At the HSE06 on r²SCAN geometries level, interstitial Ni in amorphous CaMgSi<sub>2</sub>O<sub>6</sub> (electron chemical potential at midgap) (remark: not checked against measurements; a learned potential made the glass) shows an equilibrium charge state of 2 e. According to r²SCAN+rVV10 + harmonic transition-state theory on rescaled rev-vdW-DF2 geometries and vibrations, near-surface diffusion of atomic N into the Ru(10-10) slab (1.4 × 10¹⁴ N atoms/cm², migration from the most favorable site no deeper than 2.15 Å to the most favorable one 2.15–4.3 Å deep) has a lg(k/s⁻¹) at 200 °C of -12.1, a lg(k/s⁻¹) at 300 °C of -7.8 and a lg(k/s⁻¹) at 400 °C of -4.7. At the B3LYP-D4/C-PCM with 12 explicit outer waters level, [WO<sub>2</sub>(C<sub>9</sub>H<sub>6</sub>NO)(OH)(H<sub>2</sub>O)] (solvent: water) (octahedral, singlet, ligand bound by 1 phenolic O and 1 ring N; ligand, in any protonation state: 8-hydroxyquinolinate) shows a mean bond length from W to the ligand's phenolic O of 2.031 Å, an average W–N bond distance to the ligand ring of 2.325 Å, an average W=O bond length of 1.748 Å, a ⟨r(W–O<sub>OH</sub>)⟩ of 1.885 Å, a mean W–O(aqua) distance of 2.306 Å and a number of H-bonds donated by the solute to the outer waters of 3. According to transition-state theory on r²SCAN+rVV10, W(CO)6 adsorbed on amorphous Al<sub>2</sub>O<sub>3</sub> with 7.2 OH/nm² (surface cell area 1.11 nm²) (remark: not checked against measurements; includes a surface proton's move; one patch of a glass that a learned potential made; the slab has a lower form) has an Arrhenius E<sub>des</sub> for intact molecular desorption at 250 °C of 0.69 eV, a log10 of the desorption prefactor of the molecularly adsorbed species in s⁻¹ at 250 °C of 17.3, a base-10 logarithm of the rate constant for desorption of the intact molecule in s⁻¹ at 150 °C of 9.0, a base-10 logarithm of the rate constant for desorption of the intact molecule in s⁻¹ at 250 °C of 10.6, a base-10 logarithm of the rate constant for desorption of the intact molecule in s⁻¹ at 350 °C of 11.7 and a base-10 logarithm of the rate constant for desorption of the intact molecule in s⁻¹ at 450 °C of 12.4. At the GGA-PBEsol level, the polar Pca2₁ phase of HfO<sub>2</sub> with 6.25 cat.% La and F on 3.12% of anion sites (fully relaxed at zero stress, one Hf<sub>30</sub>La<sub>2</sub>O<sub>62</sub>F<sub>2</sub> special quasirandom structure, uniform switching path that exchanges the polar and spacer layers) (remark: not checked against measurements) shows an energy barrier for polarization reversal of 78.1 meV per formula unit, an energy of the switched state relative to the initial state, with the dopant sites unchanged of 31.8 meV per formula unit and a P<sub>s</sub> = ΔP/2 along the c axis of 49.3 μC/cm². According to PBEsol ΔSCF on r²SCAN+rVV10 geometries, a C atom (bonded to H, 2 C and Ru; one of 4 alike) of intact adsorbed tricarbonyl(1,3-cyclohexadiene)ruthenium on adsorbate-free Mo (110) facet (θ = 0.89 nm⁻²) (remark: not checked against measurements; a charge-transfer final state, so the main line may lie higher) has a core-level C 1s binding-energy shift (relative to C bonded to H, 2 C and Ru in gaseous Ru(chd)(CO)3, 1.43, 1.51 and 2.22 Å from its heavy neighbours, after adding the adsorbate-free surface's work function) of -1.38 eV. At the HISS + transition-state theory with a kT/h prefactor level, an O vacancy near the interface of amorphous Al2O3 on ZnO(11-20) (0.5 Å into the ZnO from interface 1, total charge +1, reaction: H in the O vacancy → the vacancy + H on a nearby anion) (remark: one path at one site in one model; not checked against measurements) shows a log10 of the ZPE-corrected forward rate constant in s⁻¹ at 125 °C of -12.2, a log10 of the ZPE-corrected forward rate constant in s⁻¹ at 400 °C of -1.7, a log10 of the ZPE-corrected reverse rate constant in s⁻¹ at 125 °C of 4.9 and a log10 of the ZPE-corrected reverse rate constant in s⁻¹ at 400 °C of 8.4. At the PBEsol + defect scattering theory level, a substitutional gallium atom in Cu (Fm-3m, #225) shows a Δρ<sub>0</sub>/c in the dilute limit of 1.15 μΩ cm per at.%. According to detailed balance with unit sticking on rev-vdW-DF2, vtms adsorbed on Al-terminated θ-CuAl2(001) (vtms: vinyltrimethylsilane, SiC5H12) (remark: this method missed its lab check on binding energies) has a log10 k<sub>des</sub>(200 °C) in s⁻¹ of 2.8, a log10 k<sub>des</sub>(300 °C) in s⁻¹ of 5.5 and a log10 k<sub>des</sub>(400 °C) in s⁻¹ of 7.3. According to CCSD(T)//ωB97X-D3(BJ), the gas-phase dissociative electron attachment e⁻ + AlMe3(OH2) → AlMe2(OH2)⁻ (as loosely held pieces) + CH3 (remark: not checked against measurements) has a 0 K thermochemical limit for the reaction of 2.81 eV. According to DD-PBE0 on HSE06 geometries, a defect pair of hydrogen in an interstitial position and substitutional aluminum on the silicon site in alpha-quartz SiO<sub>2</sub> (charge +1, spin 1/2, about C1 symmetry, nucleus: Si with 4 O at 1.59 to 1.67 Å, 1.67 Å from the atom with the most spin) (remark: HSE06, which gave the structure, may spread the hole too far; the isotropic part lacks core polarization) has an isotropic part of the ²⁹Si hyperfine tensor of 28.5 MHz and an anisotropic part b of the silicon-29 hyperfine interaction (where A∥ = a + 2b) of -0.65 MHz. According to r²SCAN+rVV10 on rev-vdW-DF2 geometries, an ordered monolayer of the thiol C4H10S (R-SH → RS* + ½ H2, R = butyl) on Ir(111) (clean surface) (remark: not checked against measurements; a thicker slab probably binds a little more strongly; a small difference, which magnifies errors) has an energy change per molecule added on taking the packing density from 3.93 to 4.49 per nm² (negative if energy is released) of -1.7 eV and an energy change per molecule added on taking the packing density from 4.49 to 5.24 per nm² (negative if energy is released) of -1.3 eV. At the r²SCAN level, a defect pair of a carbon self-interstitial and substitutional phosphorus on the silicon site in 4H-SiC (4H polytype, charge 0, Cs symmetry, local vibrational mode: the 2nd highest of 4, shared by the defect's C and P) (remark: may lie within the host's longitudinal optical band) shows a harmonic wavenumber ν̃ of 1000 cm⁻¹, a harmonic vibrational wavenumber after ¹²C → ¹³C isotopic substitution of the defect's C of 984 cm⁻¹ and a harmonic wavenumber for ¹²C → ¹³C substitution at a site 1.40 Å from the C atom of the defect of 988 cm⁻¹. According to RPBE, a defect pair of a cobalt-site vacancy and substitutional aluminum on the cobalt site in fluorite-type CoSi<sub>2</sub> (lowest-energy structure on the migration pathway) (remark: a rival form or path lies close; not checked against measurements) has a trace of the relaxation volume tensor of 5.4 Å³. At the LAK on r²SCAN geometries level, a Ga atom (neighbours O at 1.89, 1.90 and 1.91 Å; nearest metal Zn at 2.99 Å; 1.64 Å from the defect) with the most spin in its sphere at an O vacancy (charge +1; the missing O was bonded to 1 In, 1 Ga and 2 Zn; nearest metals Ga at 1.6 Å, Zn at 1.9 Å, Zn at 2.3 Å, In at 2.7 Å and Ga at 3.5 Å) in a-InGaZnO (In:Ga:Zn = 1:3:2) (remark: a learned potential made the glass; this form is never the stable one in HSE06) shows a spin-up minus spin-down s-electron count in the atomic PAW sphere of 0.145 electrons, a l = 1 projected spin population in the atom's PAW augmentation sphere of 0.118 electrons and a d component of the site-projected spin magnetisation (PAW sphere) of 0.003 electrons. At the r²SCAN+rVV10 level, the reaction AsH2C(CH3)3(g) → AsHC(CH3)3* + H* (dissociative adsorption) at the two atoms of one dimer (bare Ge and bare Ge) on otherwise H-covered Ge(001)-2×1 (2.56 nm² cell) (remark: not checked against measurements) shows an adsorption energy of the reactant before it reacts (negative values mean binding) of -1.21 eV and a ΔE<sub>rxn</sub> from the separated reactants to the product of -2.09 eV. According to ωB97X-D3(BJ), gaseous SnCl4(NMe3)⁻ (doublet, anion of: tetrachloro(trimethylamine)tin) has a Hirshfeld partial charge on tin of 0.37 e, a least positive Hirshfeld partial charge among the chlorine atoms of -0.36 e, a Hirshfeld charge of the most positive chlorine atom of -0.29 e, a Hirshfeld charge on the trimethylamine ligand of -0.02 e, a Hirshfeld spin on Sn of 0.38 and a lowest spin population on an individual chlorine atom from Hirshfeld analysis of 0.06. According to r²SCAN, Si (Fd-3m) substitutionally doped with 1.5×10²¹ cm⁻³ Te (3.12 at.%) (periodically doped with neutral impurities, r2SCAN cell parameters from before doping, excluding SOC) (remark: not checked against measurements) has a Fermi level position above the CBM (pristine host, same electron density, compensating jellium) of 0.523 eV. At the PBEsol ΔSCF on r²SCAN+rVV10 geometries level, an Al atom (bonded to 3 N, and to Ni of the surface) of intact adsorbed Al(NMe2)3 on pristine NiAl(110) (θ = 1.08 nm⁻²) (remark: its lab check passed, but had no case like this; its calibration, in a metal, may not carry over) shows an Al 2p3/2 core-level binding energy relative to E<sub>F</sub> (calibrated against one experimental peak) of 72.86 eV. According to B2GP-PLYP-D3(BJ)//ωB97X-D3(BJ), gaseous AlCl2Br (name: bromodichloroaluminium) has a vertical ionization energy of 11.31 eV and an adiabatic ionisation potential (AIP) of 10.86 eV. According to transition-state theory on HSE06-D3(BJ)//r²SCAN+rVV10, trimethoxy(propyl)silane adsorbed on amorphous Ta<sub>2</sub>O<sub>5</sub> with 4.7 OH/nm² (10 Pa gas pressure, 1.27 nm² cell) (remark: not checked against measurements; one patch of a glass that a learned potential made; the slab has a lower form) has a log10 of the equilibrium fractional coverage by the intact molecule at 250 °C, ignoring reactions of -2.0. According to r²SCAN, interstitial H in amorphous In-Ga oxide (In:Ga = 1:2) (charge +1, as a hydroxyl whose O is bonded to Ga at 1.92 Å, In at 2.10 Å, with the next O 2.31 Å from H) (remark: a learned potential made the glass; this method's wavenumbers just missed their lab check) has a harmonic wavenumber of the O–H stretching mode of 3644 cm⁻¹, a r(O–H) of 0.971 Å and a Q<sub>B</sub>(H) of 0.61 e. According to r²SCAN, a defect pair of an oxygen self-interstitial and substitutional silicon on the gallium site in beta-Ga<sub>2</sub>O<sub>3</sub> (C2/m, #12) (+1 charge state, on the gallium site coordinated by 4 O at 1.84 to 1.87 Å and the oxygen site coordinated by 3 Ga at 1.84 to 1.94 Å) has a q<sub>Bader</sub>(O) for one atom 0.8 Å from the defect center of -0.83 e, a q<sub>Bader</sub>(O) for one atom 1.7 Å from the defect center of -0.71 e, a q<sub>Bader</sub>(O) for one atom 1.9 Å from the defect center of -1.50 e, a mean Bader charge on 2 O atoms at 2.1 Å from the defect centre of -1.48 e, a mean Bader charge on 2 O atoms at 2.9 Å from the defect centre of -1.28 e and a mean Bader charge on the 2 Ga atoms in the lower-valued of 2 groups at 3.0 Å from the defect centre of 1.92 e. According to LAK ΔSCF on r²SCAN geometries, an O atom (neighbours Ga at 1.88 Å (which has 4 O), Zn at 2.00 Å (4 O), In at 2.15 Å (6 O); 3.93 Å from the defect) at an O vacancy holding two H (charge 0; as two H on metals; the missing O was bonded to 1 Ga and 2 Zn; nearest metals Zn at 1.7 Å, Ga at 2.2 Å, Zn at 2.6 Å, Zn at 3.3 Å and Ga at 3.7 Å) in underdense amorphous InGaZnO<sub>4</sub> of density 5.53 g/cm³ (remark: not checked against measurements; a learned potential made the glass; includes a lasting rearrangement of the glass) has an E<sub>B</sub>(O 1s) − ⟨E<sub>B</sub>(O 1s, defect-free film)⟩ of -0.48 eV.